{"compound": "wurtzite gallium(III) nitride", "space_group": "#186", "system": "complex of Ca replacing Ga and Be replacing Ga (Ca(Ga)–Be(Ga)), charge -1, spin 1/2, about C1 symmetry, nucleus: Ga with 4 N at 1.94 to 1.96 Å, 3.25 Å from the atom with the most spin", "method": "PBEsol on HSE06 geometries", "nuclear quadrupole coupling constant (NQCC) of gallium-69 [MHz]": -7.88, "local spin population from Voronoi analysis [electrons]": -0.002}